DFT results

rev-vdW-DF2//r2SCAN+rVV10 predicts that the reaction HCl(g) → HCl(surface, split or whole) on Si(111)-(2×2) with adatoms and rest atoms and 5.9 HCl nm⁻² adsorbed on the initially clean surface (1.53 nm² cell) (remark: r2SCAN+rVV10 missed its lab check on metals; a rebuilt layer, which a real surface needn't reach) has a mean reaction energy (from zero up to this coverage) of -2.13 eV and a mean reaction energy (from 3.9 per nm² up to this coverage) of -1.37 eV.